DFT results

PBEsol on r2SCAN+rVV10 geometries gives anatase TiO2:C (1 C_Ti per 16 f.u.) (stress-free, space group P1, the ideal anatase cell's axes a ≤ b) (remark: not checked against measurements) an average titanium Born charge along a of 6.39 e, a mean Ti BEC along b of 6.02 e, a mean Born effective charge Z*cc of Ti of 5.52 e, an average carbon Born charge along a of 2.00 e, a mean C BEC along b of 3.02 e and a mean Born effective charge Z*cc of C of 3.12 e.
PBEsol on r2SCAN+rVV10 geometries gives lanthanum- and tungsten-doped TiO2 anatase (2 La and 1 W in place of titanium in 16 formula units) (lowest arrangement found, stress-free, space group P1, the ideal anatase cell's axes a ≤ b) (remark: not checked against measurements) an average titanium Born charge along a of 6.25 e, a mean Ti BEC along b of 6.08 e, a mean Born effective charge Z*cc of Ti of 5.22 e, an average tungsten Born charge along a of 8.54 e, a mean W BEC along b of 6.90 e and a mean Born effective charge Z*cc of W of 7.50 e.
PBEsol on r2SCAN+rVV10 geometries gives rutile TiO2 with 1 Zn for Ti and 2 Sb for Ti in 16 formula units (lowest arrangement found, stress-free, space group P1, the ideal rutile cell's axes a ≤ b) (remark: not checked against measurements; the rutile cell can't hold a distortion that may lower it; its symmetry isn't settled) an average titanium Born charge along a of 5.91 e, a mean Ti BEC along b of 5.92 e, a mean Born effective charge Z*cc of Ti of 7.37 e, an average antimony Born charge along a of 5.69 e, a mean Sb BEC along b of 5.69 e and a mean Born effective charge Z*cc of Sb of 5.40 e.